First-principles data

Formula & Case & Method & Remark & Spin-up minus spin-down s-electron count in the atomic PAW sphere [electrons] & Atomic p spin population (PAW sphere) [electrons] \\
\hline
low-density amorphous structure of InGaZnO₄ at 4.75 grams per cubic centimetre & O atom (neighbours Ga at 1.85 Å (which has 3 O), Ga at 1.88 Å (4 O), In at 2.27 Å (5 O); 2.92 Å from the defect) at an O vacancy (charge +1; the missing O was bonded to 2 Ga and 1 Zn; nearest metals Ga at 1.7 Å, Ga at 1.9 Å, Zn at 2.3 Å, Ga at 3.6 Å and In at 3.8 Å) & DFT (r2SCAN) & a learned potential made the glass; this form is never the stable one in HSE06 & 0.005 & 0.051 \\